bare Ru(0001) versus amorphous Si3N4 with 4.3 NH2 and 4.3 NH per nm², initial uptake of tetrakis(dimethylamido)titanium after the inhibitor acetylacetone (enol) (100 Pa; a layer with a one-molecule gap in each cell wherever it stays), precursor at 10 Pa
functional: transition-state theory on rev-vdW-DF2//r2SCAN+rVV10 (no better than guessing on published processes)
remark: this method missed its lab check on sticking probabilities; first steps on ideal surfaces, not a film's selectivity; one patch of a glass that a learned potential made; the slab has a lower form; this approach missed its lab check on selectivity; uptake on Ru(0001) may be too high
log10 of the relative uptake rate on Ru(0001) versus Si<sub>3</sub>N<sub>4</sub> at 150 °C: 4.1
log10 of the relative uptake rate on Ru(0001) versus Si<sub>3</sub>N<sub>4</sub> at 250 °C: 2.8
log10 of the relative uptake rate on Ru(0001) versus Si<sub>3</sub>N<sub>4</sub> at 350 °C: 1.9